DFT results

* tetragonal CdMg₆O₈Zn (space group No. 123): DFT-HSE06 volume 10 Å^3/atom
* Zr2N2O (space group I4/mmm), +1.6% biaxial strain in the (001) plane: DFT-r2SCAN volume 18 Å^3/atom
* monoclinic AgAl₄Mg (space group No. 12), biaxial ε∥ = +0.8%, (001) plane: mBEEF volume 17 Å^3/atom
* SrNi2Cd (space group R-3m): DFT-r2SCAN volume 21 Å^3/atom
* rhombohedral As₃Ga₂In₂P (space group No. 160), biaxial ε∥ = +3%, (101̄0) plane: DFT (LDA) volume 25 Å^3/atom
* trigonal As₂Os₃ (space group No. 164): HISS volume 15 Å^3/atom
* Pb5S3Se2 (space group R-3m), -3% uniaxial strain along [0001]: DFT-PBEsol volume 27 Å^3/atom
* Ag2CdGeS4 (space group I-4), +1.5% biaxial strain in the (001) plane: DFT-HSE06 volume 24 Å^3/atom